{"compound": "CoNi3As8", "space_group": "R-3", "system": "(0001) surface, no spin", "method": "r²SCAN", "surface energy [J m-2]": 1.16}
{"compound": "HfTaSi", "space_group": "P-62m, no. 189", "system": "(10-10) surface", "method": "r²SCAN", "surface energy [J m-2]": 2.34}